r2SCAN gives Fe2Rh3 in C2/m a maximum ρλ over the transport axes of 25.1 ×10⁻¹⁶ Ω m².
r2SCAN predicts that La3Ni6Rh2Pt in R-3m has a maximum ρλ over the transport axes of 24.3 ×10⁻¹⁶ Ω m² and a spin polarization of the current of 8 %.
r²SCAN+rVV10 predicts that Y8PtTe4S3 in R-3m has a maximum ρλ over the transport axes of 39.4 ×10⁻¹⁶ Ω m².
r2SCAN predicts that Sc4RhPt3 in P4/mmm has a maximum ρλ over the transport axes of 8.82 ×10⁻¹⁶ Ω m².
r2SCAN gives CePu2PN5 in I4/mcm a maximum ρλ over the transport axes of 198 ×10⁻¹⁶ Ω m² and a spin polarization of the current of 100 %.
r2SCAN predicts that Ti2Pt9Zn in P4/mmm has a maximum ρλ over the transport axes of 17.0 ×10⁻¹⁶ Ω m².
r2SCAN gives LaPd4CuGa2 in R-3m a maximum ρλ over the transport axes of 22.5 ×10⁻¹⁶ Ω m².
r2SCAN predicts that Pd8CuGe2 in Immm has a maximum ρλ over the transport axes of 17.3 ×10⁻¹⁶ Ω m².
r2SCAN predicts that Mg2Au3Al in Cmmm has a maximum ρλ over the transport axes of 11.7 ×10⁻¹⁶ Ω m².
r2SCAN gives ScAu3Al2 in P63/mmc a maximum ρλ over the transport axes of 72.5 ×10⁻¹⁶ Ω m².
r2SCAN gives Li3Mg3In2 in R3m a maximum ρλ over the transport axes of 20.1 ×10⁻¹⁶ Ω m².
r2SCAN gives Ni3Pt in Cmmm a maximum ρλ over the transport axes of 7.18 ×10⁻¹⁶ Ω m² and a spin polarization of the current of 20 %.
r2SCAN gives Pt5AuZn4 in P4/mmm a maximum ρλ over the transport axes of 11.1 ×10⁻¹⁶ Ω m².
r2SCAN gives La2AuGa4Al3 in P-4m2 a maximum ρλ over the transport axes of 68.2 ×10⁻¹⁶ Ω m².
r2SCAN predicts that Ba3Sn13 in Amm2 has a maximum ρλ over the transport axes of 62.2 ×10⁻¹⁶ Ω m².
r2SCAN predicts that Ti6C4P in Cmcm has a maximum ρλ over the transport axes of 74.9 ×10⁻¹⁶ Ω m².
r2SCAN gives Ag4Zn15Al in P4/mmm a maximum ρλ over the transport axes of 12.3 ×10⁻¹⁶ Ω m².
r2SCAN gives CaMgCuGa in C2/m a maximum ρλ over the transport axes of 22.8 ×10⁻¹⁶ Ω m².
r2SCAN predicts that ZrTi4Cu in P4/mmm has a maximum ρλ over the transport axes of 17.2 ×10⁻¹⁶ Ω m².
r2SCAN predicts that RhPt2Al3 in P4/mmm has a maximum ρλ over the transport axes of 11.5 ×10⁻¹⁶ Ω m².
r2SCAN predicts that Zr6Fe2Ga in Immm has a maximum ρλ over the transport axes of 28.0 ×10⁻¹⁶ Ω m² and a spin polarization of the current of 23 %.
r2SCAN gives RuCu2Zn5 in I4/mmm a maximum ρλ over the transport axes of 20.4 ×10⁻¹⁶ Ω m².
r²SCAN+rVV10 predicts that Ba4GaI2Br in P2/m has a maximum ρλ over the transport axes of 67.9 ×10⁻¹⁶ Ω m².
r²SCAN+rVV10 predicts that NdScSb in I4/mmm has a maximum ρλ over the transport axes of 75.4 ×10⁻¹⁶ Ω m².
r²SCAN+rVV10 predicts that AgBiAuSe3 in P21/m has a maximum ρλ over the transport axes of 35.4 ×10⁻¹⁶ Ω m².
r²SCAN+rVV10 gives RhBi2 in C2/m a maximum ρλ over the transport axes of 21.9 ×10⁻¹⁶ Ω m².
r2SCAN predicts that Ca2Pt4SnSb3 in P-4m2 has a maximum ρλ over the transport axes of 18.8 ×10⁻¹⁶ Ω m².
r2SCAN gives LaFeGe2 in P-1 a maximum ρλ over the transport axes of 59.7 ×10⁻¹⁶ Ω m².
r2SCAN gives HfPtGe in Pnma a maximum ρλ over the transport axes of 272 ×10⁻¹⁶ Ω m².
r2SCAN predicts that RhPtIn2 in P4/mmm has a maximum ρλ over the transport axes of 29.6 ×10⁻¹⁶ Ω m².
r2SCAN predicts that ZrMnGa in Amm2 has a maximum ρλ over the transport axes of 48.7 ×10⁻¹⁶ Ω m².
r2SCAN predicts that Y2ScMgC in P4/mmm has a maximum ρλ over the transport axes of 32.1 ×10⁻¹⁶ Ω m² and a spin polarization of the current of -16 %.